{"compound": "otherwise H-covered Si(110)", "system": "reaction GeCl4(g) → GeCl3* + Cl* (dissociative adsorption) at two bonded surface atoms (bare Si and bare Si), 1.25 nm² cell", "method": "r2SCAN+rVV10", "transition-state interatomic distance of the Ge–Si bond made in the reaction [Å]": 3.74, "transition-state interatomic distance of the Cl–Si bond made in the reaction [Å]": 2.45, "TS bond length of the Ge–Cl bond that is cleaved [Å]": 2.25, "lower bound on the imaginary mode frequency at the first-order saddle point [cm⁻¹]": 97}